First-principles data

According to GGA-PBEsol, Pd3Pt3CoAl2 [Cm] has a volume of 14 Å³ per atom.

According to r²SCAN, the (110) surface of TiTaMnIr [F-43m] (6.5 Å thick film) (remark: doubtful) has a density of states N(E) averaged over approximately E_F ± 0.2 eV of 0.735 states/eV per atom, a spin polarization near E_F of -29.58 % and a largest atomic spin magnetic moment of 2.978 μB.

According to r²SCAN, an iron-for-tantalum substitution (12-fold site) in Ta3B2 [P4/mbm] (1-in-18 replacement) has a density of states N(E) averaged over approximately E_F ± 0.4 eV of 0.280 states/eV per atom, a spin polarization near E_F of 5.05 %, a total spin magnetic moment of the cell of 2.299 μB and a largest atomic spin magnetic moment of 2.435 μB.

At the r2SCAN+rVV10+SOC level, Sn2Si5C6Ge [Cm] (remark: doubtful: it includes the strain energy of another functional's geometry) shows an E_form of 0.2 eV per atom.

At the WC level, the (001) surface of In [P4132] (8.1 Å film) shows an E_vac − E_F of 3.8 eV. In experiments on In (I4/mmm), the work function is 4.15 eV (polycrystal).

At the HSE level, rutile RuO2 shows an elastic stiffness constant C33 of 606.7 GPa, an elastic stiffness constant C44 of 135.8 GPa and a Poisson's ratio (Hill) of 0.318.

At the r2SCAN+rVV10 level, Ga substituting for Co (site 2 of 3) in Co5Ni6Cu [Cmmm] (1 in 15) shows a density of states N(E) averaged over approximately E_F ± 0.4 eV of 0.834 states/eV per atom, a spin polarization near E_F of -65.77 %, a total spin magnetic moment of the cell of 37.76 μB and a largest atomic spin magnetic moment of 2.024 μB.

At the mTASK level, a neutral He interstitial in Ta5Pd [P4/mmm] (24-atom cell) shows a density of states N(E) averaged over approximately E_F ± 0.4 eV of 0.790 states/eV per atom.